Simulation summary

Calculations on an isolated slab with 4 metal-atom layers built from bulk P42/nmc HfO2 in the (001) orientation (orientation given for a 3.6 × 3.6 × 5.2 Å bulk cell, top and bottom each with 2 × (O exchanged for 2 F) per 25 Å²) with HSE06 on r2SCAN+rVV10 geometries (remark: not checked against measurements) yield a bulk energy of the parent phase with respect to monoclinic P21/c bulk of 154.7 meV per cation.
With ωB97M-V//ωB97X-D3(BJ), we obtain for the gas-phase dissociation Fe(C4H6)(CO)2⁺ → Fe(C4H6)(CO) + CO⁺ (ligand: butadiene) (remark: not checked against measurements; a ground state's spin is unsure; spin-contaminated) a dissociation energy at 0 K of 8.57 eV.
With r²SCAN, we obtain for Al_Si-V_Si in Si-I (net spin moment: 0 μB for charge +1, 1 μB for charge 0) (remark: such values missed their lab check) a 0 K emission peak width (FWHM) for capture of a CBM electron by the +1 charge state of 0.05 eV.
With r2SCAN ΔSCF, we obtain for B_Si-H_i in alpha-quartz SiO2 (P3221) (charge 0, atom: O with 2 Si at 1.63 Å, 2.3 Å from the defect) (remark: such values missed their lab check) an O 1s core-level shift relative to the perfect crystal of 0.21 eV, an initial-state component of the oxygen 1s XPS chemical shift, referenced to the defect-free host of 0.30 eV and a final-state contribution to the O 1s core-level shift relative to the perfect crystal of -0.09 eV.
Calculations on the reaction O-H* + MoO2(acac)2 → O-MoO(OH)(acac)2* (MoO2(acac)2 = bis(acetylacetonato)dioxomolybdenum) on amorphous WO3 with 4.1 OH per nm² (a model of tungsten's native oxide) (1.46 nm² cell) with optB88-vdW//r2SCAN+rVV10 (remark: r2SCAN+rVV10 missed its lab check on barriers; a lower path may exist; one patch of a glass that a learned potential made) yield a reaction barrier from the adsorbed state of 0.79 eV and a transition-state energy referenced to the reactants at infinite separation of -0.88 eV.
With ωB97M-V//ωB97X-D3(BJ), we obtain for the gas-phase dissociation ZnMeEt⁺ → ZnEt⁺ + CH3 (remark: not checked against measurements) a dissociation energy at 0 K of 1.62 eV.
In experiments on Hg3Li (P63/mmc), a = 6.24, c = 4.794 Å (hexagonal). With r²SCAN, we obtain for Hg3Li (P63/mmc) an a of 6.438 Å and a unit-cell parameter c of 4.795 Å.
Calculations on La_Hf in an amorphous-HfO2 stack between TiN(001) electrodes carrying 5.2×10¹⁴ additional O per cm² (in amorphous HfO2, 9.5 Å from the outermost electrode layer at interface 2, site with 7 O nearest neighbours, areal density 8.6×10¹³ cm⁻²) with LAK (remark: one site in one model) yield a defect charge state in electronic equilibrium with the electrode of -1 e, a number of electrons donated to the metal gate by the defect, Bader partitioning of -0.33 and a net Bader charge of the La atom of 2.19 e.
With HSE06-D3(BJ)//r2SCAN+rVV10 with a ωB97M-V cluster correction, we obtain for the reaction SiH2Cl2(g) → SiH2Cl* + Cl* (dissociative adsorption; SiH2Cl goes to the Ge atom and Cl to the Si atom) at the two atoms of one dimer (bare Ge and bare Si) on otherwise H-covered Ge(001)-2×1 (2.56 nm² cell) (remark: r2SCAN+rVV10 missed its lab check on barriers; a barrierless path may exist) an energy barrier measured from the adsorbed state of 0.19 eV, an apparent barrier referenced to separated reactants of -0.31 eV, a reverse barrier of 1.81 eV and an energetic span δE, max(Ej − Ei) with state j after state i of 0.19 eV.
With r2SCAN-D4/SMD//B3LYP-D4, we obtain for In-O bond breaking by F⁻(aq) in In2O3 modeled as an In(OH)2(H2O)-OIn(OH)2(H2O) cluster (microsolvated by 3 extra waters, 1 mol/L etchant, metal binds the entering ligand first) (remark: this method missed its lab check; includes the metal's uptake of water; the metal may hold too few waters; forms with a further bridge, which can be much lower, were left out) a Gibbs free energy of association of the separated reactants into the reactant complex at 25 °C of -30.2 kJ/mol, a ΔG_TS1 relative to the sum of the isolated reactants (In–F bond making, T = 25 °C) of -9.7 kJ/mol, a ΔG of the intermediate vs. separated reactants (bond intact, new ligand other than H2O on the metal, 25 °C) of -43.1 kJ/mol, a Gibbs energy at 25 °C of the second transition state, where the indium–oxygen bond breaks, referenced to infinitely separated reactants of -14.8 kJ/mol and a Gibbs free energy of the product complex relative to the separated reactants at 25 °C of -25.4 kJ/mol.
With LDA, we obtain for wurtzite GaN with Yb on 33.3% of the cation sites (stress-free, one quasi-random Ga32Yb16N48 cell, lowest unconstrained path found for polarization reversal in 48 formula units) (remark: not checked against measurements) a transition-state energy for polarization switching, relative to the initial polar state of 65.8 meV per formula unit.
With HSE06 on r2SCAN geometries, we obtain for an O atom (neighbours Ga at 1.90 Å (which has 3 O), Zn at 1.98 Å (4 O), Zn at 2.02 Å (4 O), In at 2.15 Å (5 O); 2.28 Å from the defect) at an O vacancy (charge +1; the missing O was bonded to 1 In and 2 Ga; nearest metals Ga at 1.5 Å, Ga at 1.7 Å, In at 2.4 Å, In at 3.4 Å and In at 3.7 Å) in amorphous InGaZnO4 quenched at 270 K/ps (remark: a learned potential made the glass; this form is never the stable one in HSE06) an integrated s spin density within the atom's PAW sphere of 0.007 electrons and an α minus β p-electron population in the atom's PAW sphere of 0.066 electrons.
Calculations on *CH3CHCH2 → *CH2CHCH2 + *H on the Al/Co-terminated CoAl(110) facet with harmonic transition-state theory on rev-vdW-DF2 (remark: this method missed its lab check on barriers) yield a log10 of the forward rate coefficient in s⁻¹ at 200 °C of 8.6, a log10 of the forward rate coefficient in s⁻¹ at 300 °C of 9.4, a log10 of the forward rate coefficient in s⁻¹ at 400 °C of 10.0, a log10 of the backward rate constant in site⁻¹ s⁻¹ at 300 °C and unit coverages of 6.1 and a log10 of the reaction probability per gas-surface collision at 300 °C of 0.0.
Calculations on the dissociation step SiH3SiH(a) → SiH3(a) + SiH(a) on the Si-terminated (10-11) slab of hexagonal MoSi2 with harmonic transition-state theory on r2SCAN+rVV10//rev-vdW-DF2 (remark: the same calculation in rev-vdW-DF2 missed its lab check on barriers; the surface itself rearranges; an earlier saddle may be higher) yield a log10 of the forward rate coefficient in s⁻¹ at 200 °C of 5.4, a log10 of the forward rate coefficient in s⁻¹ at 300 °C of 6.8 and a log10 of the forward rate coefficient in s⁻¹ at 400 °C of 7.8.
Calculations on the aqueous cleavage of the Sb-O bond of Sb(OH)2-OSb(OH)2 (a cluster model of the native oxide of a III-V compound of Sb) by water (3 additional explicit water molecules, pure water, associative mechanism) with PBE0-D3(BJ)/SMD//B3LYP-D4 (remark: this method missed its lab check; in ωB97M-V/SMD it lies below a neighboring minimum, so is no barrier from that side) yield a free energy of the hydrogen-transfer transition state TS2 with respect to the isolated reactants at 25 °C of 54.2 kJ/mol.
With B3LYP-D4/C-PCM with no outer waters, we obtain for the [WO(C3H4O3)(OH)2(H2O)] species in an aqueous medium (distorted octahedral, singlet, ligand bound by 1 alcohol O and 1 carboxyl O; ligand, in any protonation state: L-lactate) an O–H bond length of the H with the most positive partial charge of 0.971 Å, a vibrational ZPE of 335.8 kJ/mol and a CN_W of 6.
Calculations on the reaction Mo(CO)6 → Mo(CO)5* + CO on amorphous TiO2 with 4.1 OH per nm² (1.46 nm² cell, gas at 10 Pa) with transition-state theory on ωB97M-V//r2SCAN+rVV10 (remark: r2SCAN+rVV10 missed its lab check on sticking probabilities; one patch of a glass that a learned potential made) yield a kB T² d ln k/dT for the reaction from the adsorbed state at 250 °C of 1.29 eV, a decadic logarithm of the rate coefficient in s⁻¹ for reaction out of the adsorbed state at 250 °C of 0.3, a base-10 logarithm of the reverse rate coefficient in s⁻¹ at 250 °C of 5.6 and a log10 of the reaction probability at 250 °C of -10.5.
Calculations on the reaction C3H8(g) → CH(CH3)2* + H* (dissociative adsorption; CH(CH3)2 goes to the Ga atom and H to the N atom) at two bonded surface atoms (bare Ga and bare N) on GaN(10-10) clean surface (1.32 nm² surface cell) with transition-state theory on RPBE//r2SCAN+rVV10 (remark: r2SCAN+rVV10 missed its lab check on barriers) yield a decadic logarithm of the rate per available site in 1/s, from the gas phase over the barrier, at 1 Torr and 700 °C of -5.6, a decadic logarithm of the rate per available site in 1/s, from the gas phase over the barrier, at 1 Torr and 900 °C of -4.2 and a decadic logarithm of the rate per available site in 1/s, from the gas phase over the barrier, at 1 Torr and 1100 °C of -3.2.
With r2SCAN + a Boltzmann size-effect model, we obtain for Pd2Nb (Immm) (single-crystalline, (010) top surface, I ∥ [100], specularity parameter p = 0 at all surfaces) (remark: not checked against measurements; its bulk resistivity comes from a calculation that missed its lab check) an electrical resistivity as a 5 nm thin film at 295 K of 15.7 μΩ cm, an electrical resistivity as a 10 nm thin film at 295 K of 12.6 μΩ cm and an electrical resistivity as a 20 nm thin film at 295 K of 11.0 μΩ cm.
Calculations on a free pair of neutral vanadium and rhodium atoms (lowest electronic state found, relative to the separated-atom limit) with scalar-relativistic LDA (remark: not checked against measurements) yield an interatomic potential at 1.2 Å of 30.97 eV, an interatomic potential at 1.3 Å of 14.91 eV, an interatomic potential at 1.4 Å of 5.259 eV, an interatomic potential at 1.5 Å of -0.367 eV, an interatomic potential at 1.6 Å of -3.521 eV and an interatomic potential at 1.8 Å of -5.888 eV.
Calculations on the sublimation 1/2 Al2(tBu)4(CH5N2)2(s) → AlC9H23N2(g) (CH5N2 has SMILES C[N-]N) (molecular solid, space group P21/c, 2 f.u. per primitive cell, ordered approximation to the disordered crystal) with r2SCAN+rVV10//rev-vdW-DF2 (remark: the same calculation in rev-vdW-DF2 missed its lab check on differences between like compounds) yield a sublimation energy at 0 K without ZPE of 173.2 kJ/mol and a Δ_subH at 298 K (approximated by static Δ_subE − 2RT) of 168.3 kJ/mol.
Calculations on SiHN(CH3)2* → N(CH3)2* + SiH* on the Si-terminated HfSi(210) surface (b < c < a) with RPBE//rev-vdW-DF2 yield a forward barrier Ea,fwd, referenced to the adsorbed reactant of 0.92 eV.
Calculations on the reaction O2* → 2 O* on Ir(111) precovered with 1.9 (MeCp) per nm² (surface cell area 1.61 nm²) with rev-vdW-DF2 (remark: this method missed its lab check on clean surfaces' barriers; any barrier to entering the layer is left out) yield a saddle-point energy with respect to the gaseous reactant of -1.67 eV.
Calculations on Si-Ge bond oxidation in SiGe (modeled as a SiH2F-GeH3 cluster) by peracetic acid (PAA) in aqueous solution (stepwise oxidation mechanism, 3 additional explicit waters, etchant concentration 1 mol/L) with ωB97M-V/SMD//B3LYP-D4 (remark: this method missed its lab check) yield a ΔEel(separated reactants → reactant complex) of -29.2 kJ/mol, an electronic energy change from the isolated reactants to the first TS (silicon–oxygen bond formation and hydrogen transfer) of -14.0 kJ/mol, an electronic energy of the adduct intermediate relative to the separated reactants of -15.8 kJ/mol, an electronic energy of the second transition state relative to the separated reactants (Si-O forms, Ge-O forms, Si-Ge breaks and O-O breaks) of 21.8 kJ/mol and a ΔE_elec of the product complex vs. separated reactants of -505.4 kJ/mol.